aluminum orthoarsenate (I41md) by G0W0 from r2SCAN (with r2SCAN's spin-orbit coupling added) -> computed Eg^dir (G0W0+SOC) 3.80 eV, computed offset of the smallest direct gap above the band gap in G0W0 with SOC 0.00 eV
cadmium oxyorthosilicate (P42/mcm) by G0W0 from r2SCAN (with r2SCAN's spin-orbit coupling added) -> computed Eg^dir (G0W0+SOC) 2.38 eV, computed offset of the smallest direct gap above the band gap in G0W0 with SOC 0.63 eV
Ba9Hg2Te9 (I4/mmm) by G0W0 from r2SCAN (with r2SCAN's spin-orbit coupling added) -> computed Eg^dir (G0W0+SOC) 2.20 eV, computed offset of the smallest direct gap above the band gap in G0W0 with SOC 0.30 eV
GaSe2 (P-1) by G0W0 from r2SCAN (with r2SCAN's spin-orbit coupling added) -> computed Eg^dir (G0W0+SOC) 1.82 eV, computed offset of the smallest direct gap above the band gap in G0W0 with SOC 0.00 eV
CoSbSe (Pbca) by G0W0 from r2SCAN (with r2SCAN's spin-orbit coupling added) -> computed Eg^dir (G0W0+SOC) 0.87 eV, computed offset of the smallest direct gap above the band gap in G0W0 with SOC 0.09 eV
ordered CdGe0.5Si0.5As0.5P1.5 (P1) by G0W0 from r2SCAN (with r2SCAN's spin-orbit coupling added) -> computed Eg^dir (G0W0+SOC) 1.91 eV, computed offset of the smallest direct gap above the band gap in G0W0 with SOC 0.00 eV
Sc2ON2H2 (P-3m1) by G0W0 from r2SCAN -> computed Eg^dir (G0W0+SOC) 5.06 eV, computed offset of the smallest direct gap above the band gap in G0W0 with SOC 0.29 eV
Tl6Cd2Br3Cl7 (Pm) by G0W0 from r2SCAN (with r2SCAN's spin-orbit coupling added) -> computed Eg^dir (G0W0+SOC) 3.82 eV, computed offset of the smallest direct gap above the band gap in G0W0 with SOC 0.08 eV